We ran GAM on Al5 Ta1 (space group Cm) and found that its formation energy from the elements is -0.11 eV/atom.
When In3Ga2Sb3Te3 (space group Pmm2) is calculated with PET-OMat-S (machine-learned potential), the K_0 is 23 GPa.
When Al3 Cu1 P2 Se2 (space group P-4m2) is calculated with r2SCAN, the formation energy from the elements is -0.74 eV/atom.
We ran PBEsol on In4 Li1 Pd2 Sr1 (space group Immm) and found that its density of electronic states g(E) within roughly 0.2 eV on either side of the Fermi level is 0.406 states/eV per atom, its G_Hill is 19.85 GPa, its modulus of elasticity (Hill average) is 53.75 GPa, its Poisson's ratio (Hill) is 0.354, its polycrystalline longitudinal sound velocity is 3.455 km/s and its speed of sound (shear waves, polycrystal) is 1.643 km/s.
We ran PBEsol on ordered CsK0.5Rb0.5AuP (space group Pm) (remark: doubtful) and found that its orientationally averaged electronic relative permittivity ε_r,∞ is 7.226 and its n_∞ (orientational average) is 2.688.
When Cu8SnSi (space group P4/m) is calculated with RPA@r2SCAN, the formation energy from the elements is -0.03 eV/atom.
When Ag1 Mo3 (space group Pm-3n) is calculated with LDA (VWN), the density of electronic states g(E) within roughly 0.2 eV on either side of the Fermi level is 0.724 states/eV per atom.
When Ba1 Br1 Cl1 H1 (space group Pm) ((001) in-plane biaxial strain of +1%, no out-of-plane cell relaxation) is calculated with r2SCAN, the ⟨d_NN⟩ is 2.528 angstrom, the minimum first-shell distance around Ba is 3.264 angstrom and the maximum first-shell Ba–neighbour separation r_max is 4.068 angstrom.
When CuAgMnSiTe4 (space group I-4) is calculated with PET-OMat-S (machine-learned potential), the single-crystal elastic constant C44 is 23.19 GPa, the Poisson's ratio (Hill) is 0.333, the polycrystalline longitudinal sound velocity is 3.538 km/s, the speed of sound (shear waves, polycrystal) is 1.769 km/s and the elastic-constant Debye temperature T_D is 191.7 K.
We ran rVV10 on Nb2 Se6 Sn1 (space group P-3m1) and found that its single-crystal elastic constant C33 is 47.90 GPa, its single-crystal elastic constant C44 is 12.10 GPa and its Poisson's ratio (Hill) is 0.258.
We ran DD-PBE0 on F3 Li3 Mo1 O3 (space group R3) (biaxially strained by -2% in the (0001) plane) and found that its computed lowest direct band-gap energy E_dir is 7.439 eV.
When MgBeGe2As4 (space group I-4) is calculated with SOGGA11, the average volume per atom is 22.1 Å3/atom.